r2SCAN+rVV10 gives a surface Co atom (bonded to 9 Co, and to N of the adsorbate; 0.2 Å above the adsorbate-free surface's top heavy atom) beside reacted N2O (split into N2 (on Co) and O (on Co)) on clean Co(0001) surface (adsorption density 1.19 nm⁻²) (remark: other products may be lower) a shortest Co–Co bond of 2.43 angstrom, an upper end of the Co–Co bond-length range of 2.55 angstrom and a bond length between surface Co and adsorbate N of 1.86 angstrom.